Computed values

We ran r2SCAN+rVV10 on yttrium niobium oxide (YNbO3) [Pca2_1, no. 29] and found that its ρ_calc is 6.02 g/cm³, its E_hull (compound itself excluded from the hull) is -35 meV per atom and its cohesive energy is 7.28 eV per atom.